First-principles data

Formula  System  Functional  Remark  Result
low-cristobalite SiO₂ (101) facet terminated by single silanols at 4.9/nm²  C atom (in C16H42N4Zr; bonded to 2 H, N and C; one of 8 alike) of reacted Zr(NEt2)4 (turned into C16H42N4Zr (with H2 from the slab, on O)), surface coverage 0.61 nm⁻²  r2SCAN ΔSCF on r2SCAN+rVV10 geometries  its lab check passed, but had no case like this; other products may be lower  core-level C 1s binding energy (from the vacuum level of the adsorbate-free surface, calibrated to one measured line) 291.72 eV
hydroxylated α-Al₂O₃(0001) slab carrying 15.3 bridging OH groups per square nanometer of surface  C atom (in a molecule with no bond to the surface; bonded to H and 2 C; one of 5 alike) of intact adsorbed aniline, surface coverage 0.73 nm⁻²  PBEsol ΔSCF on r2SCAN+rVV10 geometries  -  core-level C 1s binding energy (from the vacuum level of the adsorbate-free surface, calibrated to one measured line) 289.43 eV
clean Mo(110) surface  C atom (bonded to H, N and 2 C; one of 2 alike) of intact adsorbed SiH3(NiPr2), surface coverage 0.89 nm⁻²  r2SCAN ΔSCF on r2SCAN+rVV10 geometries  its lab check passed, but had no case like this; at best metastable, as a reacted form is lower  core-level C 1s binding energy (from the Fermi level, calibrated to one measured line) 285.80 eV
bare Ru(0001)  C atom (bonded to O and 2 C, and to Ru of the surface) of intact adsorbed acetone, coverage 0.99 per nm²  RPBE ΔSCF on r2SCAN+rVV10 geometries  -  core-level C 1s binding energy (from the Fermi level, calibrated to one measured line) 285.19 eV